First-principles data

When the gas-phase dissociative electron attachment e⁻ + P(iPr)Cl2 → P(iPr)Cl + Cl⁻ is calculated with r²SCAN-D4//ωB97X-D3(BJ) (remark: not checked against measurements), the thermochemical reaction threshold ΔE(0 K) is -0.15 eV.